r²SCAN with spin–orbit coupling gives holes in ZrSe3 in Cmcm (remark: The undoped crystal's own electrons and holes change the coefficient by 10 μV/K or more up to 10¹⁹ per cm³ at 600 K and up to 10²⁰ at 900 K, and the second set's often at heavier doping and lower temperature too. Those values, of which some even have their sign reversed, hang on the gap, and on giving electrons and holes the same relaxation time. r2SCAN usually makes a gap too narrow. HSE06 gives these bands a gap of 0.91 eV) a 300 K Seebeck coefficient when doped to 1e+18 carriers per cubic centimeter of 542 μV/K, a 300 K Seebeck coefficient when doped to 1e+19 carriers per cubic centimeter of 345 μV/K, a 300 K Seebeck coefficient when doped to 1e+20 carriers per cubic centimeter of 155 μV/K and a 300 K Seebeck coefficient when doped to 1e+21 carriers per cubic centimeter of 50 μV/K.
r²SCAN with spin–orbit coupling gives holes in SrY2GeN4 in Cmcm a 300 K Seebeck coefficient when doped to 1e+18 carriers per cubic centimeter of 623 μV/K, a 300 K Seebeck coefficient when doped to 1e+19 carriers per cubic centimeter of 428 μV/K, a 300 K Seebeck coefficient when doped to 1e+20 carriers per cubic centimeter of 252 μV/K and a 300 K Seebeck coefficient when doped to 1e+21 carriers per cubic centimeter of 105 μV/K.
r²SCAN with spin–orbit coupling gives holes in Mg5Se4S in Immm a 300 K Seebeck coefficient when doped to 1e+18 carriers per cubic centimeter of 524 μV/K, a 300 K Seebeck coefficient when doped to 1e+19 carriers per cubic centimeter of 327 μV/K, a 300 K Seebeck coefficient when doped to 1e+20 carriers per cubic centimeter of 141 μV/K and a 300 K Seebeck coefficient when doped to 1e+21 carriers per cubic centimeter of 51 μV/K.
r²SCAN with spin–orbit coupling predicts that holes in the valence band of caesium hydrogen selenate in P21/c, No. 14 (remark: The holes are so heavy that they may hop rather than move in bands, which the calculation assumes) has a 300 K Seebeck coefficient when doped to 1e+18 carriers per cubic centimeter of 782 μV/K, a 300 K Seebeck coefficient when doped to 1e+19 carriers per cubic centimeter of 583 μV/K, a 300 K Seebeck coefficient when doped to 1e+20 carriers per cubic centimeter of 385 μV/K and a 300 K Seebeck coefficient when doped to 1e+21 carriers per cubic centimeter of 189 μV/K.
r²SCAN with spin–orbit coupling gives free carriers (electrons) in 6R-calcium digermanide in R-3m, No. 166 (remark: The undoped crystal's own electrons and holes change the coefficient by 10 μV/K or more up to 10²¹ per cm³ at 300 K, up to 10²¹ at 600 K and up to 10²¹ at 900 K, and the second set's often at heavier doping and lower temperature too. Those values hang on the overlap, and on giving electrons and holes the same relaxation time. r2SCAN can close a real gap. HSE06 gives these bands no gap) a 300 K Seebeck coefficient when doped to 1e+18 carriers per cubic centimeter of -45 μV/K, a 300 K Seebeck coefficient when doped to 1e+19 carriers per cubic centimeter of -45 μV/K, a 300 K Seebeck coefficient when doped to 1e+20 carriers per cubic centimeter of -46 μV/K and a 300 K Seebeck coefficient when doped to 1e+21 carriers per cubic centimeter of -38 μV/K.
r²SCAN with spin–orbit coupling gives holes in the valence band of CaCu4P2 in P42/mnm, No. 136 (remark: The undoped crystal's own electrons and holes change the coefficient by 10 μV/K or more up to 10²¹ per cm³ at 300 K, up to 10²¹ at 600 K and up to 10²¹ at 900 K, and the second set's often at heavier doping and lower temperature too. Those values, of which some even have their sign reversed, hang on the overlap, and on giving electrons and holes the same relaxation time. r2SCAN can close a real gap) a 300 K Seebeck coefficient when doped to 1e+18 carriers per cubic centimeter of -5 μV/K, a 300 K Seebeck coefficient when doped to 1e+19 carriers per cubic centimeter of -5 μV/K, a 300 K Seebeck coefficient when doped to 1e+20 carriers per cubic centimeter of -5 μV/K and a 300 K Seebeck coefficient when doped to 1e+21 carriers per cubic centimeter of -5 μV/K.
r²SCAN with spin–orbit coupling gives free carriers (electrons) in CCdFO3Rb in P-6c2, No. 188 a 300 K Seebeck coefficient when doped to 1e+18 carriers per cubic centimeter of -420 μV/K, a 300 K Seebeck coefficient when doped to 1e+19 carriers per cubic centimeter of -228 μV/K and a 300 K Seebeck coefficient when doped to 1e+20 carriers per cubic centimeter of -74 μV/K.
HSE06 with spin–orbit coupling predicts that holes in the valence band of calcium dihydrogen phosphate in P-1, No. 2 (remark: The holes are so heavy that they may hop rather than move in bands, which the calculation assumes) has a 300 K Seebeck coefficient when doped to 1e+18 carriers per cubic centimeter of 746 μV/K, a 300 K Seebeck coefficient when doped to 1e+19 carriers per cubic centimeter of 548 μV/K, a 300 K Seebeck coefficient when doped to 1e+20 carriers per cubic centimeter of 350 μV/K and a 300 K Seebeck coefficient when doped to 1e+21 carriers per cubic centimeter of 154 μV/K.
r²SCAN with spin–orbit coupling gives electrons in Rb2KHoF6 in Fm-3m a 300 K Seebeck coefficient when doped to 1e+18 carriers per cubic centimeter of -412 μV/K, a 300 K Seebeck coefficient when doped to 1e+19 carriers per cubic centimeter of -221 μV/K and a 300 K Seebeck coefficient when doped to 1e+20 carriers per cubic centimeter of -72 μV/K.
HSE06 with spin–orbit coupling gives holes in Sr3Al3NbSi2O14 in P321 a 300 K Seebeck coefficient when doped to 1e+18 carriers per cubic centimeter of 751 μV/K, a 300 K Seebeck coefficient when doped to 1e+19 carriers per cubic centimeter of 552 μV/K, a 300 K Seebeck coefficient when doped to 1e+20 carriers per cubic centimeter of 354 μV/K and a 300 K Seebeck coefficient when doped to 1e+21 carriers per cubic centimeter of 150 μV/K.
HSE06 with spin–orbit coupling predicts that holes in the valence band of Ag3F3O3Se in R3, No. 146 has a 300 K Seebeck coefficient when doped to 1e+18 carriers per cubic centimeter of 762 μV/K, a 300 K Seebeck coefficient when doped to 1e+19 carriers per cubic centimeter of 563 μV/K, a 300 K Seebeck coefficient when doped to 1e+20 carriers per cubic centimeter of 366 μV/K and a 300 K Seebeck coefficient when doped to 1e+21 carriers per cubic centimeter of 175 μV/K.
r²SCAN with spin–orbit coupling gives holes in the valence band of KVO2(SeO4)·3H2O in P21, No. 4 (remark: The holes are so heavy that they may hop rather than move in bands, which the calculation assumes) a 300 K Seebeck coefficient when doped to 1e+18 carriers per cubic centimeter of 779 μV/K, a 300 K Seebeck coefficient when doped to 1e+19 carriers per cubic centimeter of 581 μV/K, a 300 K Seebeck coefficient when doped to 1e+20 carriers per cubic centimeter of 382 μV/K and a 300 K Seebeck coefficient when doped to 1e+21 carriers per cubic centimeter of 177 μV/K.
r²SCAN with spin–orbit coupling gives free carriers (electrons) in Bi2O6ZnZr in R3, No. 146 a 300 K Seebeck coefficient when doped to 1e+18 carriers per cubic centimeter of -560 μV/K, a 300 K Seebeck coefficient when doped to 1e+19 carriers per cubic centimeter of -363 μV/K, a 300 K Seebeck coefficient when doped to 1e+20 carriers per cubic centimeter of -177 μV/K and a 300 K Seebeck coefficient when doped to 1e+21 carriers per cubic centimeter of -50 μV/K.
HSE06 with spin–orbit coupling predicts that holes in the valence band of Cd3Na2O14P4 in P-1, No. 2 (remark: The holes are so heavy that they may hop rather than move in bands, which the calculation assumes) has a 300 K Seebeck coefficient when doped to 1e+18 carriers per cubic centimeter of 706 μV/K, a 300 K Seebeck coefficient when doped to 1e+19 carriers per cubic centimeter of 508 μV/K, a 300 K Seebeck coefficient when doped to 1e+20 carriers per cubic centimeter of 311 μV/K and a 300 K Seebeck coefficient when doped to 1e+21 carriers per cubic centimeter of 122 μV/K.
r²SCAN with spin–orbit coupling predicts that free carriers (electrons) in AuNa2Sb in Cmcm, No. 63 (remark: The undoped crystal's own electrons and holes change the coefficient by 10 μV/K or more up to 10¹⁸ per cm³ at 600 K and up to 10¹⁹ at 900 K, and the second set's often at heavier doping and lower temperature too. Those values hang on the gap, and on giving electrons and holes the same relaxation time. r2SCAN usually makes a gap too narrow. HSE06 gives these bands a gap of 0.53 eV) has a 300 K Seebeck coefficient when doped to 1e+18 carriers per cubic centimeter of -376 μV/K, a 300 K Seebeck coefficient when doped to 1e+19 carriers per cubic centimeter of -194 μV/K and a 300 K Seebeck coefficient when doped to 1e+20 carriers per cubic centimeter of -74 μV/K.
r²SCAN with spin–orbit coupling predicts that electrons in TaO2 in I41/a (remark: The undoped crystal's own electrons and holes change the coefficient by 10 μV/K or more up to 10¹⁹ per cm³ at 600 K and up to 10²⁰ at 900 K, and the second set's often at heavier doping and lower temperature too. Those values hang on the gap, and on giving electrons and holes the same relaxation time. r2SCAN usually makes a gap too narrow. HSE06 gives these bands a gap of 1.07 eV) has a 300 K Seebeck coefficient when doped to 1e+18 carriers per cubic centimeter of -488 μV/K, a 300 K Seebeck coefficient when doped to 1e+19 carriers per cubic centimeter of -296 μV/K, a 300 K Seebeck coefficient when doped to 1e+20 carriers per cubic centimeter of -135 μV/K and a 300 K Seebeck coefficient when doped to 1e+21 carriers per cubic centimeter of -51 μV/K.